DFT results

formula & system & method & remark & molecular ΔE$_{ads}$ (negative for binding) [eV] \\
\hline
bare ruthenium(0001) & H2 adsorbed on a full inhibitor layer of 2,2,6,6-tetramethyl-3,5-heptanedione (enol) (bound by Hthd → C11H19O2* + ½ H2; 1.9 per nm²), 1.57 nm² of surface per supercell & rev-vdW-DF2//r²SCAN+rVV10 & r2SCAN+rVV10 missed its lab check on layers' densities and losses & -0.48 \\
bare W(110) & tetrakis(dimethylamido)hafnium adsorbed on a full inhibitor layer of benzoic acid (bound by PhCOOH → C7H5O2* + ½ H2; 2.0 per nm²), less one molecule per cell,, 1.48 nm² cell & r²SCAN+rVV10 & not checked against measurements & -2.30 \\
amorphous HfO$_2$ with 6.7 OH/nm² & (cyclopentadienyl)tris(dimethylamido)hafnium adsorbed on a full inhibitor layer of 1-octanethiol (bound by OctSH + OH* → C8H17S* + H2O; 4.2 per nm²), 1.19 nm² of surface per supercell & HSE06-D3(BJ)//r²SCAN+rVV10 & not checked against measurements; one patch of a glass that a learned potential made & -0.67 \\
clean (100) surface of TiN & tricarbonyl(trimethylenemethane)ruthenium adsorbed on a full inhibitor layer of trimethoxy(phenyl)silane (bound by SiPh(OMe)3 → SiC8H11O2* + CH3O*; 1.1 per nm²), less one molecule per cell,, 1.78 nm² of surface per supercell & rev-vdW-DF2//r²SCAN+rVV10 & not checked against measurements; its electronic state is in doubt & -0.76 \\